First-principles data

| crystal | symmetry | system | functional | result |
|---|---|---|---|---|
| Cd$_{2}$Mn$_{2}$SeTe$_{3}$ | Cm | (001) biaxial strain, ε = +3% | DFT (PBEsol) | lattice parameter a 14.99 Å; lattice parameter b 4.574 Å; lattice parameter c 7.436 Å; crystal density 5.318 g/cm³; mean nearest-neighbour distance 2.648 Å; shortest center-to-vertex distance in the Cd coordination polyhedron 2.661 Å |
| AuGaNI | R3m | - | rev-vdW-DF2 | V/N 21 A^3/atom |